Computed values

crystal & system & method & remark & summed IR stretch intensity (after the step, E ⊥ surface) [km/mol] \\
\hline
hydroxylated monoclinic HfO2(-111), with 2.3 terminal OH and 2.3 bridging OH per nm² & those unreacted O-H bonds that were held in place (3 per cell) around the step O-H* + HfBr4 → O-HfBr3* + HBr, 1.3 nm² cell & finite-field PBEsol & not checked against measurements; the product may have lower forms; each bond is taken as a local mode & 51 \\